Within LDA, Ag1 Al1 Ti2 (P4/mmm) (remark: doubtful: it includes the strain energy of another functional's geometry) is found to have a ΔE_mix vs. P4/mmm TiAl and P4/mmm TiAg of -15.36 meV/atom.
Ag3 Al1 Ti4 (I4/mmm) was studied in LDA (VWN) (remark: doubtful: it includes the strain energy of another functional's geometry), where its ΔE_mix vs. P4/mmm TiAl and P4/mmm TiAg equals -2.008 meV/atom.